Computed values

Compound	Symmetry	Case	observed	Theory	Remark	Result
Pt6Mn5Fe	C2/m	-	-	BEEF-vdW	-	magnetic moment 1.89 μB per atom
CaPtP	Pmc2₁	-	-	GGA-PBEsol	-	formation energy -1.17 eV per atom
CaCdAs	C2/m	-	-	GGA-PBEsol	-	static dielectric constant 19.7
ordered LuW₀.₅Mo₀.₅	P4mm	-2% biaxial strain parallel to (100)	-	r²SCAN	-	lattice constant c 7.851 Å; density 12.52 g/cm³; mean distance to the nearest neighbour 2.825 Å; shortest distance from Lu to its first shell of neighbours 2.961 Å; longest distance from Lu to its first shell of neighbours 3.580 Å; strain normal to the (100) plane 0.864 %
double perovskite LiLa₂TaO₆	-	at 6 GPa	-	HSE06	-	volume 12.3 Å³ per atom
Ba2HfOS3	Immm	+0.5% biaxial strain in the (001) plane	-	GW (G0W0@r2SCAN)	-	calculated smallest direct gap 3.110 eV
CO₂	P4₂/mnm	at 1.5 GPa	-	rVV10	-	lowest optical phonon at the zone centre (negative if imaginary) 122.0 cm⁻¹
wurtzite MgS	P63mc	started as wurtzite	MgS (rock salt, Fm-3m): formation enthalpy = -346 kJ/mol	r2SCAN-L	-	formation energy -1.61 eV per atom
inverse Heusler Mn₂CoGe	-	-	-	LDA	-	volume 10.9 Å³ per atom
monoclinic CBr4	C2/c	at 8 GPa	-	HSE06+D3(BJ)	without LO-TO splitting	highest zone-center phonon 728 cm⁻¹
Al₅N₄As	R3̄m	-	-	PET-OMAD-S (machine-learned potential)	-	elastic constant C11 374.6 GPa; elastic constant C12 124.6 GPa; elastic constant C13 134.7 GPa; elastic constant C33 64.66 GPa; elastic constant C44 59.75 GPa
LaAgIn₅	P4/mmm	-0.75% biaxial strain parallel to (001)	-	PET-MAD-S 1.6 (machine-learned potential)	-	energy relative to the unstrained cell 0.511 meV/atom; mean in-plane stress, positive in tension -0.421 GPa
MnInAl₂	I4/mmm	-	-	GGA-PBEsol	-	orbital moment of the most magnetic element 0.033 μB
LaAlTeSe	Pm	-	-	HSE06	-	volume 27.0 Å³ per atom
ordered Mg₀.₂Zn₀.₈Se₀.₂Te₀.₈	R3m	-	-	r²SCAN	-	electron effective mass 0.16 electron masses
Be₂Hg₃S₄Se	Imm2	-	-	MACE-MPA-0 (machine-learned potential)	without LO-TO splitting	highest zone-center phonon 500 cm⁻¹
VOBr₂	Immm	antiferromagnetic order between adjacent (110) planes	-	LDA	doubtful: it includes the strain energy of another functional's geometry	energy relative to the ferromagnetic start -8.37 meV per V atom
δ-TiH2	Fm-3m	+2% uniaxial strain along [110], other dimensions held	-	PET-MAD-S 1.6 (machine-learned potential)	-	lowest optical phonon at the zone centre (negative if imaginary) 1098 cm⁻¹
Sc2AsSb	R-3m	-	-	r²SCAN	-	density of states within about 0.4 eV of the Fermi level 0.164 states/eV per atom; energy relative to the P4/mmm order -49.25 meV/atom
Ag4CuNiSn2	Pm	+1% uniaxial strain along [100]	-	r²SCAN	-	lattice constant a 5.291 Å; lattice constant b 4.508 Å; lattice constant c 5.762 Å; density 9.585 g/cm³; mean distance to the nearest neighbour 2.683 Å; shortest distance from Cu to its first shell of neighbours 2.648 Å
Lu₂AuCu	Pmc2₁	-	-	PBEsol+D3(BJ)	-	density of states within about 0.2 eV of the Fermi level 0.737 states/eV per atom
VIr₅	Cmmm	-	-	MACE-MPA-0 (machine-learned potential)	-	lowest optical phonon at the zone centre (negative if imaginary) 93.32 cm⁻¹
Fe7Ge	Fm-3m	-	-	HSE06	-	calculated band gap 0.00 eV
SbNiH₆	R3̄	at 3 GPa	-	r²SCAN	-	lattice constant a 4.518 Å; lattice constant c 12.01 Å; density 4.377 g/cm³; mean distance to the nearest neighbour 1.606 Å; mean distance from the H site to its 2 nearest neighbours 1.743 Å
Mg3BN3	P4/mmm	-	-	WC	-	lowest optical phonon at the zone centre (negative if imaginary) 148.4 cm⁻¹
BaSrPbRuO₆	F4̄3m	-	-	HSE06	not the ground state	formation energy -1.71 eV per atom
Ga4SbAs3	Cm	-1.5% uniaxial strain along [001]	-	HSE06	-	volume 24.2 Å³ per atom
ordered SrSn₀.₇₅Si₀.₂₅	Pmm2	uniaxial strain ∥ [001]: +3%, transverse dimensions constant	-	r²SCAN	-	density of states within about 0.2 eV of the Fermi level 0.368 states/eV per atom; energy relative to the unstrained cell 6.082 meV/atom; uniaxial stress, positive in tension 1.879 GPa
RaSb₂O₆	P3̄1m	-	-	r²SCAN	-	electron effective mass 0.39 electron masses
Fe2CoAl2Ga2	Fmmm	-1.5% biaxial strain in the (001) plane	-	AM05	-	density of states within about 0.2 eV of the Fermi level 0.443 states/eV per atom
CF₄ phase II	-	at 1 GPa	-	HSE06+D3	-	electron effective mass 0.66 electron masses
TaMo₃Ir₂Co₂	Fmm2	-	-	GGA-PBEsol	-	volume 13.9 Å³ per atom